DFT results

[r2SCAN] NaSbO3 (Cmcm), (041) surface (remark: may be polar): specific surface energy = 1.16 J/m²
[r2SCAN] LaVMnB6 (Imm2, No. 44), (121) face: specific surface energy = 2.06 J/m²
[r2SCAN] BaCoO2 (C2, No. 5), (20-1) face: specific surface energy = 0.73 J/m²
[r2SCAN] BaAgCuTiSe4 (I-4, No. 82), (001) face: specific surface energy = 0.25 J/m²
[r2SCAN] VB4 (Pnnm), (101) surface: specific surface energy = 2.18 J/m²
[r2SCAN] Be4Ge5As6Po (F-43m), (331) surface (remark: may be polar): specific surface energy = 0.91 J/m²
[r2SCAN] Y2Mn3Al (R-3m, No. 166), (0001) face: specific surface energy = 1.46 J/m²
[r2SCAN] K2NaSbCl6 (P21/c), (011) surface: specific surface energy = 0.22 J/m²
[r2SCAN] Ba2CaIrO6 (Fm-3m, No. 225), (331) face: specific surface energy = 1.19 J/m²
[r2SCAN] Pb2Tc3O8 (P2/m, No. 10), (100) face (remark: may be polar): specific surface energy = 0.97 J/m²
[r2SCAN] Nb10V14GaSn7H2 (Pmmm, No. 47), (010) face: specific surface energy = 1.87 J/m²
[r2SCAN+rVV10] Cu3In2Ga3P2S6 (P-4m2, No. 115), (001) face (remark: may be polar): specific surface energy = 1.49 J/m²
[r2SCAN] ZrNb2Fe5 (R3m, No. 160), (02-21) face: specific surface energy = 2.49 J/m²
[r2SCAN] Ca2RuNbO7 (Ima2, No. 46), (010) face: specific surface energy = 1.56 J/m²
[r2SCAN] Fe6AlSi (P4/mmm, No. 123), (100) face: specific surface energy = 2.11 J/m²
[r2SCAN] LuCrCoSi2 (P4/nmm, No. 129), (103) face: specific surface energy = 1.75 J/m²
[r2SCAN] CsCuHfS3 (Pnma), (010) surface: specific surface energy = 0.45 J/m²
[r2SCAN] FeIr3 (I-43m, No. 217), (111) face: specific surface energy = 2.29 J/m²
[r2SCAN] Mg3NbFeCo (F-43m, No. 216), (331) face: specific surface energy = 1.53 J/m²
[r2SCAN] Nb15Al3Sn2 (R-3, No. 148), (11-20) face: specific surface energy = 2.22 J/m²
[r2SCAN] Hf2Nb2Mn6GaAl (R3m, No. 160), (01-18) face: specific surface energy = 2.18 J/m²
[r2SCAN] Y2Fe3RhGe4 (P-4m2, No. 115), (103) face: specific surface energy = 1.18 J/m²
[r2SCAN] D8m pentamolybdenum trisilicide, (001) face: specific surface energy = 2.42 J/m²
[r2SCAN] MnFeCo2 (Pmm2, No. 25), (010) face: specific surface energy = 2.25 J/m²
[r2SCAN] Hf2Ni9Ge (R3m, No. 160), (10-11) face, NM calculation: specific surface energy = 2.21 J/m²
[r2SCAN+rVV10] C5H4 (Cm, No. 8), (100) face: specific surface energy = 0.09 J/m²
[r2SCAN] NaRaP (P-62m, No. 189), (11-22) face (remark: perhaps lowered by a distortion): specific surface energy = 0.59 J/m²
[r2SCAN] Mn2GeC (P63/mmc, No. 194), (10-11) face: specific surface energy = 1.43 J/m²
[r2SCAN+rVV10] CdInSbTe (R3m, No. 160), (11-23) face: specific surface energy = 0.39 J/m²
[r2SCAN] CaCoH3 (Pm-3m, No. 221), (110) face: specific surface energy = 1.20 J/m²
[r2SCAN] Bi2MoO6 (Cmce, No. 64), (111) face (remark: perhaps lowered by a distortion): specific surface energy = 0.54 J/m²
[r2SCAN] NbMoMnB2 (P4/mbm, No. 127), (310) face: specific surface energy = 3.04 J/m²